DFT results

monoclinic HfO2, La-C pair (La_Hf–C_O), on the O site with 3 Hf neighbours at a mean 2.08 Å, net spin 0 μB at charge +3 and 1 μB at charge +2; HISS (remark: it has rearranged away from the named sites; such values missed their lab check); 0 K emission peak width (FWHM) for capture of a CBM electron by the +3 charge state 0.56 eV
4H-SiC, Mg-B pair (Mg_Si–B_C), on the quasi-cubic site of C and the quasi-cubic site of Si, net spin 0 μB at charge -1 and 1 μB at charge -2, in a metastable form at charge -1; DD-r2SCAN (remark: such values missed their lab check); 0 K emission peak width (FWHM) for capture of a CBM electron by the -1 charge state 0.44 eV; luminescence band width at 0 K for capture of a hole by the defect with charge -2 0.40 eV